DFT results

Formula, Symmetry, Method, Result
SrLa2Y, "R-3m, no. 166", r2SCAN, electric field gradient Vzz at Sr -6.60 ×10²¹ V/m²; EFG asymmetry parameter η at the Sr site 0.00; unsigned quadrupole coupling constant (QCC) of Sr 48.7 MHz; highest-frequency Sr NQR line 8.12 MHz; electric field gradient Vzz at La -1.42 ×10²¹ V/m²; EFG asymmetry parameter η at the La site 0.00
SrPt2Au3, "P6/mmm, no. 191", r2SCAN, electric field gradient Vzz at Au 27.2 ×10²¹ V/m²; EFG asymmetry parameter η at the Au site 0.42; unsigned quadrupole coupling constant (QCC) of Au 360 MHz; highest-frequency Au NQR line 185 MHz